DFT results

1. tetragonal Cr₂GaRu₃ (P4/mmm): SevenNet-0 (machine-learned potential) K_0 245 GPa
2. monoclinic NSbSe (P2₁/c), +1% biaxial strain in the (001) plane: optB88-vdW (remark: doubtful) conduction-band effective mass 0.69 m_e
3. cubic Np (neptunium) (Im3̄m): MS-B86bl D(E) averaged from about 0.2 eV below to about 0.2 eV above E_F 3.139 states/eV per atom, ⟨v_F⟩ 3.110 10⁵ m/s
4. La2Mn4RhB4 (Fmmm): mBEEF net spin moment 0.6 Bohr magnetons per atom
5. trigonal Hg₄SSe₅Zn₂ (P3m1): TPSSh calculated lowest direct band-gap energy E_dir 0.211 eV
6. In5N2Sb3 (Imm2), at 1 GPa: DFT-PBEsol D(E) averaged from about 0.2 eV below to about 0.2 eV above E_F 0.269 states/eV per atom
7. rhombohedral C₃HfTa₂V (R3m), +2% biaxial strain in the (0001) plane, other dimensions held: DFT-r2SCAN D(E) averaged from about 0.2 eV below to about 0.2 eV above E_F 0.685 states/eV per atom, E(ε) − E(0) 15.66 meV/atom, mean in-plane stress (negative in compression) 10.05 GPa
8. Ti3VPt2Si3 (P3m1): DFT-r2SCAN volume 17 Å3/atom